Simulation summary

Formula  Space group  Case  Functional  Remark  Result
Ti-doped antipolar orthorhombic Pbca Hf0.5Zr0.5O2 with 6.25% of the cation sites occupied by Ti  -  Hf15Zr15Ti2O64 SQS supercell, one configuration, matched to the polar phase's (001) plane at -2% biaxial strain, own lowest-energy orientation  HSE06 on r²SCAN+rVV10 geometries  not checked against measurements  ΔE vs. polar Pca21 film -36.9 meV per formula unit
aqueous cleavage of the Si-Si bond of SiH(OH)-SiH2 in the ring SiH(OH)(SiH2)3 (a cluster model of amorphous silicon) by F⁻  -  3 extra explicit H2O, [etchant] = 1 M, associative pathway  ωB97M-V/C-PCM//B3LYP-D4  this method missed its lab check; the change with temperature is unreliable  log10 of the reaction rate per bond in 1/s from the Eyring equation at 80 °C with 1 M etchant 6.5
a-SiO2 at a surface coverage of 4.1 OH/nm²  -  reaction O-H* + SiHCl3 → O-SiCl3* + H2 (first ligand exchange), 1.45 nm² surface cell  r²SCAN+rVV10  one patch of a glass that a learned potential made; charges from the smooth valence density  transition-state Bader charge of the reacting silicon atom 2.92 e
SiH4 adsorbed on Ge(100)-(2×1) with one SH and one H per dimer, all SH on the same side of the row  -  molecular adsorption, coverage 0.78 nm⁻²  HSE06-D3//r²SCAN+rVV10  not checked against measurements  Ead (negative values indicate attraction to the surface) -0.28 eV
beta-gallia  No. 12  complex of C replacing O and C replacing O, charge -1, spin 1/2, on the O site with 3 Ga at a mean 1.87 Å and the O site with 3 Ga at a mean 1.87 Å, about C2h symmetry, nucleus: O with 3 Ga at 1.83 to 1.96 Å, 3.18 Å from the atom with the most spin, mean of 4 alike  PBEsol on HSE06 geometries  -  isotropic ¹⁷O hyperfine constant A_iso -0.45 MHz; anisotropic ¹⁷O hyperfine coupling constant b (A∥ = a + 2b) -1.17 MHz; ¹⁷O nuclear quadrupole coupling e²Qq/h 4.94 MHz; atomic spin population (Voronoi partitioning) 0.007 electrons
glassy InGaZnO4  -  Zn atom (neighbours O at 1.93, 1.97, 1.99 and 2.07 Å; H at 1.81 Å; nearest metal Zn at 2.80 Å; 1.81 Å from the defect) at an O vacancy holding two H (charge +1; as two H on metals; the missing O was bonded to 1 Ga and 3 Zn; nearest metals Zn at 1.8 Å, Zn at 1.9 Å, Zn at 2.6 Å, Ga at 3.1 Å and In at 3.4 Å)  LAK on r²SCAN geometries  a learned potential made the glass; the structure isn't a minimum in HSE06; the isotropic part lacks core polarization; this form is never the stable one in HSE06  isotropic HFCC of ⁶⁷Zn -39.1 MHz; principal ⁶⁷Zn HFCC (smallest in magnitude) -26.7 MHz; ⁶⁷Zn hyperfine principal value (intermediate in magnitude) -36.7 MHz; ⁶⁷Zn HFC tensor principal value of greatest magnitude -53.9 MHz
ZB gallium monoarsenide  -  As-on-Ga antisite defect, charge +1, spin 1/2, about Td symmetry, nucleus: Ga with 4 As at 2.45 to 2.46 Å, 6.18 Å from the atom with the most spin, mean of 12 alike  HSE06  -  atomic spin population (Voronoi partitioning) 0.000 electrons
W (110), bare  -  MoF6 adsorbed on a full inhibitor layer of pyridine (bound by pyridine → C5H4N* + ½ H2; 4.7 per nm²), 1.48 nm² surface unit cell  rev-vdW-DF2//r²SCAN+rVV10  not checked against measurements; the adsorbed precursor is ionized, so this holds only at about one per cell  energy of molecular adsorption, with negative values meaning bound -1.77 eV
gas-phase reaction Ru(hfac)2(CO)2 → Ru(hfac)(CO)2 + hfac  -  hfac: hexafluoroacetylacetonate  a collision-limit estimate on ωB97M(2)//PBE0-D3(BJ) with Lindemann falloff  not checked against measurements  log10(k_max / s⁻¹) at 300 °C in 100 Pa N2, with k_max an upper bound on the rate constant -10.7
amorphous In-Zn oxide (In:Zn = 1:3)  -  O atom (of a hydroxyl; neighbours Zn at 1.96 Å (which has 4 O), Zn at 2.10 Å (5 O), Zn at 2.13 Å (4 O); H at 0.981 Å; 0.98 Å from the defect) at interstitial H (charge +1; as a hydroxyl; nearest metals Zn at 2.5 Å, Zn at 2.5 Å, Zn at 2.6 Å, Zn at 2.6 Å and Zn at 2.6 Å)  LAK ΔSCF on r²SCAN geometries  a learned potential made the glass; includes a lasting rearrangement of the glass; without the cell's charged background, about 0.2 eV higher per unit of positive charge  O 1s binding energy relative to the average for oxygen in the defect-free film 1.64 eV
periclase (magnesium monoxide)  -  oxygen divacancy, charge +1, spin 1/2, about D2h symmetry, nucleus: Mg with 4 O at 2.05 to 2.11 Å, 3.03 Å from the atom with the most spin, mean of 2 alike  DD-PBE0 on HSE06 geometries  the isotropic part lacks core polarization  isotropic HFCC of magnesium-25 17.5 MHz; anisotropic ²⁵Mg hyperfine coupling constant b (A∥ = a + 2b) -1.53 MHz
Mo (110), bare  -  MoCl5 adsorbed on a full inhibitor layer of pyridine (bound by pyridine → C5H4N* + ½ H2; 4.6 per nm²), 1.54 nm² surface unit cell  transition-state theory on rev-vdW-DF2//r²SCAN+rVV10  not checked against measurements; each molecule is taken to wait as the bound ion; the adsorbed precursor is ionized, so this holds only at about one per cell; with estimated vibrations  Arrhenius activation energy for molecular desorption (400 °C) 1.87 eV; log10 of the rate coefficient for molecular desorption in s⁻¹ at 250 °C -1.2; log10 of the rate coefficient for molecular desorption in s⁻¹ at 400 °C 2.8; log10 of the rate coefficient for molecular desorption in s⁻¹ at 550 °C 5.4